CuTaS3 (Pnma) was studied in r²SCAN, where its energy of formation equals -0.92 eV per atom.

Cu2InTb2 (P4/mbm) was studied in r²SCAN, where its energy of formation equals -0.45 eV per atom.

Within r²SCAN, Ca3PbS4 (Pmmm) is found to have an energy of formation of -2.00 eV per atom.

antiperovskite AuORb3 (Pm-3m) was studied in r2SCAN+rVV10, where its energy of formation equals -0.74 eV per atom.

Within r²SCAN, BaSc3N (Pm-3m) is found to have an energy of formation of -0.19 eV per atom.

Cu4InTb (F-43m) was studied in r²SCAN, where its energy of formation equals -0.32 eV per atom.

Within GGA-PBEsol, CoIr2P3Rh3 (Imm2) is found to have an energy of formation of -0.65 eV per atom.

BaPdTl (C2/m) was studied in r²SCAN, where its energy of formation equals -0.55 eV per atom.